[LDA] anti-ReO3-type Na3N, neutral vacancy on the nitrogen sublattice, 32-atom cell: N(E) within ~0.4 eV of E_F = 0.212 states/eV per atom
[r2SCAN] tetragonal Au1 Pd1 Sn4 (P4/mmm, tetragonal), antimony substituting for tin, 1 in 16: N(E) within ~0.4 eV of E_F = 0.417 states/eV per atom